{"formula": "rhombohedral YCrF₆", "sg": "R-3", "case": "under biaxial strain of -4.5% in the (0001) plane", "xc": "PBE0", "largest local magnetic moment (spin contribution) [μ_B]": 2.576, "ΔE vs. the undeformed cell [meV atom⁻¹]": 4.371, "mean in-plane stress σ∥ (positive = tensile) [GPa]": -0.772}